r2SCAN gives Sc2PtAl3 (space group R-3m) a width of the hyperbolic region of 0.00 eV and an average interband contribution to Im(ε) in the 800–2500 nm range of 37. r2SCAN gives Sc3Ni7Al2 (space group R-3m) a width of the hyperbolic region of 0.00 eV and an average interband contribution to Im(ε) in the 800–2500 nm range of 48. r2SCAN predicts that CuS₃Y₄ (space group Cmmm, no. 65) has a width of the hyperbolic region of 0.00 eV and an average interband contribution to Im(ε) in the 800–2500 nm range of 24. r2SCAN predicts that Nb₈Ta₃ (space group C2/m, no. 12) has a width of the hyperbolic region of 0.00 eV and an average interband contribution to Im(ε) in the 800–2500 nm range of 13.